Calculated properties

eta-Ti3Zn3O by DFT (r2SCAN) => ħω_ph at 50% of cumulative ρ(77 K) 18 meV
NiAs-type TiAs (P63/mmc) by DFT (r2SCAN) => ħω_ph at 50% of cumulative ρ(77 K) 16 meV
C15b MgCu4Sn by DFT (r2SCAN) => ħω_ph at 50% of cumulative ρ(77 K) 11 meV
In1 Li2 Mg1 (Fm-3m) by DFT (r2SCAN) => ħω_ph at 50% of cumulative ρ(77 K) 9.5 meV
Hf1 In1 Rh4 Zn2 (P4/mmm) by PBEsol + SOC => ħω_ph at 50% of cumulative ρ(77 K) 13 meV
Ge1 Si7 Ti4 (P-1) by DFT-PBEsol => ħω_ph at 50% of cumulative ρ(77 K) 23 meV
tetragonal pentamolybdenum trisilicide (I4/mcm) by DFT (r2SCAN) => ħω_ph at 50% of cumulative ρ(77 K) 20 meV
BaAu (Pnma) by DFT (r2SCAN) => ħω_ph at 50% of cumulative ρ(77 K) 6.3 meV